DFT results

periclase (magnesium oxide), substitutional beryllium impurity at the magnesium site (BeMg), neutral, Be relaxed off the site, 1e20 defects/cm³
functional: HSE06 (partly with r2SCAN force constants) + T-matrix and Boltzmann transport
remark: the same calculation in r2SCAN missed its lab check
average phonon-defect relaxation rate 1/τ at 2 THz, force-constant change only: 0.54 ns⁻¹
average phonon-defect relaxation rate 1/τ at 3 THz, force-constant change only: 3.2 ns⁻¹
average phonon-defect relaxation rate 1/τ at 4 THz, force-constant change only: 16 ns⁻¹
average phonon-defect relaxation rate 1/τ at 6 THz, force-constant change only: 160 ns⁻¹
average phonon-defect relaxation rate 1/τ at 8 THz, force-constant change only: 91 ns⁻¹
average phonon-defect relaxation rate 1/τ at 12 THz, force-constant change only: 130 ns⁻¹

3C-SiC (F-43m), Zn on C's site, charge +4, Zn relaxed off the site, like an interstitial beside a vacancy, no free-carrier scattering, 1e20 defects/cm³
functional: r2SCAN + T-matrix and Boltzmann transport
remark: this method missed its lab check on dopants that give free carriers; the defect's scattering is probably a little low
average phonon-defect relaxation rate 1/τ at 2 THz, force-constant change only: 0.49 ns⁻¹
average phonon-defect relaxation rate 1/τ at 3 THz, force-constant change only: 3.4 ns⁻¹
average phonon-defect relaxation rate 1/τ at 4 THz, force-constant change only: 19 ns⁻¹
average phonon-defect relaxation rate 1/τ at 6 THz, force-constant change only: 290 ns⁻¹
average phonon-defect relaxation rate 1/τ at 8 THz, force-constant change only: 170 ns⁻¹
average phonon-defect relaxation rate 1/τ at 12 THz, force-constant change only: 140 ns⁻¹

BN (F-43m), Be on B's site, charge -1, no free-carrier scattering, 1e20 defects/cm³
functional: PBEsol (partly with r2SCAN force constants) + T-matrix and Boltzmann transport
remark: the same calculation in r2SCAN missed its lab check on dopants that give free carriers; the defect's scattering is probably a little low
average phonon-defect relaxation rate 1/τ at 3 THz, force-constant change only: 0.014 ns⁻¹
average phonon-defect relaxation rate 1/τ at 4 THz, force-constant change only: 0.046 ns⁻¹
average phonon-defect relaxation rate 1/τ at 6 THz, force-constant change only: 0.25 ns⁻¹
average phonon-defect relaxation rate 1/τ at 8 THz, force-constant change only: 0.91 ns⁻¹
average phonon-defect relaxation rate 1/τ at 12 THz, force-constant change only: 8.2 ns⁻¹
average phonon-defect relaxation rate 1/τ at 16 THz, force-constant change only: 38 ns⁻¹

cubic diamond (carbon), chlorine in an interstitial position (Cl$_\text{i}$), charge -1, no free-carrier scattering, 1e20 defects/cm³
functional: HSE06 (partly with r2SCAN force constants) + T-matrix and Boltzmann transport
remark: the same calculation in r2SCAN missed its lab check on dopants that give free carriers; from a small supercell, whose images affect the defect strongly
average phonon-defect relaxation rate 1/τ at 4 THz, force-constant change only: 0.13 ns⁻¹
average phonon-defect relaxation rate 1/τ at 6 THz, force-constant change only: 0.70 ns⁻¹
average phonon-defect relaxation rate 1/τ at 8 THz, force-constant change only: 2.6 ns⁻¹
average phonon-defect relaxation rate 1/τ at 12 THz, force-constant change only: 79 ns⁻¹
average phonon-defect relaxation rate 1/τ at 16 THz, force-constant change only: 100 ns⁻¹
average phonon-defect relaxation rate 1/τ at 24 THz, force-constant change only: 140 ns⁻¹

beta-Ga2O3 (C2/m), Sn on Ga's site, octahedral Ga site, charge +1, no free-carrier scattering, 1e20 defects/cm³
functional: HSE06 (partly with r2SCAN force constants) + T-matrix and Boltzmann transport
remark: the same calculation in r2SCAN missed its lab check on dopants that give free carriers; the defect's scattering is probably a little low
average phonon-defect relaxation rate 1/τ at 1.5 THz, force-constant change only: 0.24 ns⁻¹
average phonon-defect relaxation rate 1/τ at 2 THz, force-constant change only: 1.5 ns⁻¹
average phonon-defect relaxation rate 1/τ at 3 THz, force-constant change only: 4.7 ns⁻¹
average phonon-defect relaxation rate 1/τ at 4 THz, force-constant change only: 22 ns⁻¹
average phonon-defect relaxation rate 1/τ at 6 THz, force-constant change only: 23 ns⁻¹

ZB indium phosphide, substitutional scandium impurity at the indium site (ScIn), neutral, 1e20 defects/cm³
functional: PBEsol (partly with r2SCAN force constants) + T-matrix and Boltzmann transport
remark: the same calculation in r2SCAN missed its lab check
average phonon-defect relaxation rate 1/τ at 0.5 THz, force-constant change only: 0.098 ns⁻¹
average phonon-defect relaxation rate 1/τ at 1 THz, force-constant change only: 2.7 ns⁻¹
average phonon-defect relaxation rate 1/τ at 1.5 THz, force-constant change only: 27 ns⁻¹
average phonon-defect relaxation rate 1/τ at 2 THz, force-constant change only: 30 ns⁻¹
average phonon-defect relaxation rate 1/τ at 3 THz, force-constant change only: 1.0 ns⁻¹

alpha-Al2O3 (R-3c), F on O's site, charge -1, F relaxed off the site, like an interstitial beside a vacancy, no free-carrier scattering, 1e20 defects/cm³
functional: r2SCAN + T-matrix and Boltzmann transport
remark: this method missed its lab check on dopants that give free carriers; the defect's scattering is probably a little low
average phonon-defect relaxation rate 1/τ at 2 THz, force-constant change only: 12 ns⁻¹
average phonon-defect relaxation rate 1/τ at 3 THz, force-constant change only: 290 ns⁻¹
average phonon-defect relaxation rate 1/τ at 4 THz, force-constant change only: 110 ns⁻¹
average phonon-defect relaxation rate 1/τ at 6 THz, force-constant change only: 180 ns⁻¹
average phonon-defect relaxation rate 1/τ at 8 THz, force-constant change only: 140 ns⁻¹
average phonon-defect relaxation rate 1/τ at 12 THz, force-constant change only: 170 ns⁻¹

zinc blende indium arsenide (F$\bar{4}$3m), substitutional zinc impurity at the indium site (ZnIn), charge -1, no free-carrier scattering, 1e20 defects/cm³
functional: PBEsol (partly with r2SCAN force constants) + T-matrix and Boltzmann transport
remark: the same calculation in r2SCAN missed its lab check on dopants that give free carriers; the defect's scattering is probably a little low; the change in the bonds probably reaches beyond the atoms calculated; the host's gap nearly or wholly closes in this functional
average phonon-defect relaxation rate 1/τ at 0.5 THz, force-constant change only: 0.013 ns⁻¹
average phonon-defect relaxation rate 1/τ at 1 THz, force-constant change only: 0.49 ns⁻¹
average phonon-defect relaxation rate 1/τ at 1.5 THz, force-constant change only: 12 ns⁻¹
average phonon-defect relaxation rate 1/τ at 2 THz, force-constant change only: 6.0 ns⁻¹